DFT results

HSE06 run on AgSc2AsSe2 (I-4m2) finished: E_form = -1.1 eV per atom